Simulation summary

r²SCAN+D4 run on Cd4MgSe2Te3 (R3m, #160) finished: calculated band gap = 0.82 eV
DFT-HSE06 run on Zn3MgSTe3 (Amm2, #38), -2% uniaxial strain along [100] finished: volume per atom = 27.4 A^3/atom
DFT (LDA) run on Bi2BaO4 (R-3m, #166) finished: directionally averaged hole effective mass (harmonic mean) = 1.335 m₀
r²SCAN0 run on Ag2BrI (P4/mmm), on the lattice of Na2BrI finished: calculated band gap = 2.78 eV
DFT-HSE06 run on Al2MoSbO8 (Cmmm, #65) (remark: not the ground state) finished: calculated band gap = 2.48 eV
DFT-HSE06 run on K3CrO4 (I-42m) finished: calculated band gap = 2.31 eV
DFT-PBEsol run on Co3NbSi2 (P4/mmm, #123), on the lattice of NbCo3Ge2 finished: density of electronic states g(E) within roughly 0.2 eV on either side of the Fermi level = 0.690 states/eV per atom, degree of spin polarisation around EF = 0.99 %, largest local spin magnetic moment μ_spin = 0.402 μ_B, spin-orbit-induced magnetic anisotropy energy (positive for an easy axis) = -0.005 meV per atom, volumetric magnetocrystalline anisotropy Kmc (positive for easy axis, negative for easy plane) = -0.067 MJ/m³, orbital moment m_orb of the most strongly magnetic element = 0.012 μ_B
DFT-PBEsol run on cubic cesium lead chloride, -3% biaxial strain in the (001) plane, other dimensions held (remark: without LO-TO splitting) finished: maximum zone-center phonon frequency (no LO-TO splitting) = 194 cm⁻¹
r²SCAN+rVV10 run on SiTe (Cmc21), +0.75% uniaxial strain along [001] finished: average transverse strain = -0.084 %
DFT-PBEsol run on PtPd2CoGe8 (C2, #5) finished: calculated band gap = 0.00 eV
r²SCAN+D3(BJ) run on TiSn3S2Se4Te2 (P3m1) finished: volume per atom = 24.8 A^3/atom
OFR2 run on Ti2Mo2S3Te5 (P3m1, #156) finished: density of electronic states g(E) within roughly 0.4 eV on either side of the Fermi level = 0.409 states/eV per atom